With DFT (r2SCAN), we obtain for Pd5CuZn2 in Pbam, orthorhombic a mean interband ε2 from 800 to 2500 nm of 49.
With DFT (r2SCAN), we obtain for Pd3In2Se2 in R-3m, rhombohedral a mean interband ε2 from 800 to 2500 nm of 28.
Calculations on HfTi4Ru5 in P4/mmm, tetragonal with DFT (r2SCAN) yield a mean interband ε2 from 800 to 2500 nm of 18.
With DFT (r2SCAN), we obtain for Pd7SnAs2 in I4/mmm, tetragonal a mean interband ε2 from 800 to 2500 nm of 39.